Computed values

## 4H-SiC [P63mc], started as P63mc
vdW-DF-C09 results
calculated smallest direct gap: 3.284 eV
experimental value: SiC (3C, F-43m): smallest direct gap 6.0 eV (298 K)

## NbYO4 [P-4m2], under 12 GPa
HSE06 results
calculated smallest direct gap: 3.575 eV
experimental value: NbYO4 (C2/c) at ambient pressure: optical gap 4.3 eV (luminescence excitation spectrum)

## BaS [P63/mmc], +1.6% uniaxial strain along [1-100]
GW (G0W0 from PBEsol) results
calculated smallest direct gap: 3.702 eV
experimental value: unstrained BaS (NaCl structure, Fm-3m): smallest direct gap 3.94 eV (2 K, at X)

## HgK2F4 [I4/mmm]
LDA results
calculated smallest direct gap: 3.471 eV

## KLiS2 [P63/mmc]
LDA (VWN) results
calculated smallest direct gap: 1.706 eV

## Al3PAsSb [P3m1]
HSE06@PBE results
calculated smallest direct gap: 1.347 eV

## SnHfGe2O8 [I-4]
HSE06@PBE results
calculated smallest direct gap: 4.208 eV

## HfSnS4 [I-4]
LDA results
calculated smallest direct gap: 1.482 eV